At the transition-state theory on optB88-vdW//r2SCAN+rVV10 (no better than guessing on published processes) level, the initial uptake of Ge2H6 with no inhibitor on bare Si0.5Ge0.5(100), with buckled dimers (p(2×2)) versus amorphous SiO2 with 4.1 OH per nm² (p_precursor = 10 Pa) (remark: r2SCAN+rVV10 missed its lab check on sticking probabilities; first steps on ideal surfaces, not a film's selectivity; one patch of a glass that a learned potential made; the limits are for a further step that takes 1 s or no time; the slab has a lower form; this approach missed its lab check on selectivity; uptake on bare SiGe may be too low) shows a lower bound on log10 of the ratio of the uptake rate on bare SiGe to that on SiO2 at 400 °C of 8.2, a lower bound on log10 of the ratio of the uptake rate on bare SiGe to that on SiO2 at 500 °C of 5.5, a lower bound on log10 of the ratio of the uptake rate on bare SiGe to that on SiO2 at 600 °C of 4.5, an upper bound on the difference in log10 uptake rate at 400 °C (bare SiGe minus SiO2) of 9.7, an upper bound on the difference in log10 uptake rate at 500 °C (bare SiGe minus SiO2) of 8.4 and an upper bound on the difference in log10 uptake rate at 600 °C (bare SiGe minus SiO2) of 7.4. According to r2SCAN-D4//ωB97X-D3(BJ), the dissociation of gaseous PbBr into Pb and Br atoms (remark: not checked against measurements; an atom's spin-orbit lowering may be too small) has a BDE at 0 K of 2.94 eV. At the a collision-limit estimate on ωB97M-V//PBE0-D3(BJ) level, the gas-phase reaction [AlCl2(OAc)]2 → 2 AlCl2(OAc) (remark: not checked against measurements) shows a log10(k∞,max/s⁻¹) at 200 °C of 3.1, a log10(k∞,max/s⁻¹) at 300 °C of 6.1 and a log10(k∞,max/s⁻¹) at 400 °C of 8.1. At the LDA on r2SCAN+rVV10 geometries level, a short-circuited Ag(111)/wurtzite AlN(0001)/Ag(111) capacitor (tFE = 8 cation layers, Ag (FCC) strained to match the FE, single domain, abrupt metal/FE interfaces) (remark: not checked against measurements; the electrode is strained by up to 5.3%; an electrode reconstructed) shows an out-of-plane electric field in the film (negative when opposite to the polarization) of -6.8 MV/cm. At the transition-state theory on r2SCAN+rVV10 level, one Kr atom in densified glassy SiO2 (bottleneck geometry for a single cell: centre to nearest atom of the empty glass 1.91 Å, ring composition 7 Si and 7 O, shortest guest–glass separation Kr···O 2.63 Å) (remark: not checked against measurements; the glass is a bond-switching model; uncertain by an order of magnitude or more; a real film may be far more permeable) shows a log10 permeability coefficient (mol m⁻¹ s⁻¹ Pa⁻¹) for that cell at 25 °C, dilute gas of -67.1, a log10 permeability coefficient (mol m⁻¹ s⁻¹ Pa⁻¹) for that cell at 200 °C, dilute gas of -47.7, a log10 permeability coefficient (mol m⁻¹ s⁻¹ Pa⁻¹) for that cell at 400 °C, dilute gas of -37.9 and a log10 permeability coefficient (mol m⁻¹ s⁻¹ Pa⁻¹) for that cell at 900 °C, dilute gas of -27.9. According to HSE06 ΔSCF on r2SCAN geometries, an O atom (neighbours In at 2.05 Å (which has 5 O), In at 2.08 Å (6 O), In at 2.12 Å (6 O); 3.73 Å from the defect) at an O vacancy (charge 0; the missing O was bonded to 2 In and 1 Ga; nearest metals Ga at 1.1 Å, In at 2.0 Å, In at 3.0 Å, Zn at 3.2 Å and In at 3.6 Å) in melt-quenched amorphous InGaZnO4 (quench rate 270 K/ps) (remark: not checked against measurements; a learned potential made the glass; includes a lasting rearrangement of the glass) has an O 1s BE shift vs. mean O BE of the defect-free film of -0.70 eV. According to r2SCAN + a Boltzmann size-effect model, MgPd5P (space group P4/mmm) (J ⟂ [100] within the (001) surface plane, single crystal, Fuchs-Sondheimer-type diffuse surfaces with p = 0) (remark: not checked against measurements; its bulk resistivity comes from a calculation that missed its lab check) has a line resistivity at 295 K (5 nm CD, aspect ratio 1) of 44.5 micro-ohm cm, a line resistivity at 295 K (10 nm CD, aspect ratio 1) of 28.7 micro-ohm cm and a line resistivity at 295 K (20 nm CD, aspect ratio 1) of 20.5 micro-ohm cm. According to ωB97X-D3(BJ), the Zn(CH2)(CH3) + H2O abstraction channel of the gas-phase Zn(CH3)2 + OH reaction has a molar activation entropy from infinitely separated reactants along the doublet reaction path at 1 bar and 298 K of -120.7 J/(mol K) and a zero-point energy correction to the activation enthalpy from separated reactants (doublet pathway) of -4.8 kJ mol⁻¹. According to r2SCAN, polar orthorhombic (Pca21) HfO2 with V on 3.12% of the cation sites and N on 1.56% of the anion sites (stress-free, one quasi-random Hf31VO63N cell, single domain, axis 1 the long one and 3 along the polarization as counted from fluorite) (remark: not checked against measurements) has an e33 of -1.41 C m⁻², an e31 of -2.37 C m⁻², an e32 of -1.70 C m⁻², an e15 of -0.43 C m⁻² and an e24 of 0.59 C m⁻². According to r2SCAN+rVV10, perovskite CaTiO3 with 3 La for Ca and 3 Al for Ti in 8 formula units (one quasi-random cell, stress-free) (remark: not checked against measurements; the perovskite cell's tilts and polarity may come from its cation order) has a total energy minus the combined energy of 0.625 CaTiO3 and 0.375 LaAlO3, each in the perovskite structure of 66.0 meV per formula unit. According to r2SCAN with HSE06 band edges, interstitial phosphorus (P_{i}) in GaN (remark: a lower state may be missing; an unsure finite-size correction; the host's gap may be too narrow) has an E(+/3+) - E_VBM of 1.51 eV and an E_CBM - E(+/3+) of 1.70 eV. At the rev-vdW-DF2 level, the reaction SiHCH3* → CH3* + SiH* on Si-terminated CoSi2(111) (remark: this method missed its lab check) shows an activation barrier relative to the adsorbed reactant of 1.34 eV.